Calculated properties

pair of bare Ru(0001) and, as its reference, amorphous SiO2 with 4.1 OH/nm², initial uptake of RuO4 after the inhibitor butylphosphonic acid (100 Pa; a full layer wherever it stays), precursor at 10 Pa
functional: transition-state theory on r²SCAN+rVV10 (no better than guessing on published processes)
remark: this method missed its lab check on sticking probabilities; first steps on ideal surfaces, not a film's selectivity; one patch of a glass that a learned potential made; the limits are for a further step that takes 1 s or no time; the slab has a lower form; this approach missed its lab check on selectivity; uptake on Ru(0001) may be too low
lower limit of the common logarithm of the Ru(0001)-to-SiO2 uptake-rate ratio at 150 °C: 2.7
upper estimate of log10 of the uptake rate on Ru(0001) relative to SiO2 at 150 °C: 10.0